Task: estimate the rev-vdW-DF2 result for the band of the antisymmetric Si-C stretch of CH3 bonded to Si (mixed with the rock of CH3 bonded to Si; one mode per cell) at the reacting site after the step O-H* + SiMe3(NMe2) → O-SiMe3* + HNMe2 on (101)-oriented α-cristobalite SiO2 with 2.4 O–TMS and 2.4 OH surface groups per 100 Å² (1.6 nm² supercell) (remark: not checked against measurements; one of several forms of this termination; the product may have lower forms).
Answer: infrared intensity per cell for polarization perpendicular to the surface 0.0 km/mol